Simulation summary

V₅TaC₃ (C2/m, #12)
functional: DFT-r2SCAN
remark: 32% if the elements aren't told apart
Wulff area fraction of the main facet family: 19 %

orthorhombic ZnGeN₂, neutral V(N) center, nitrogen-rich environment
functional: DFT-r2SCAN
defect formation energy: 3.18 eV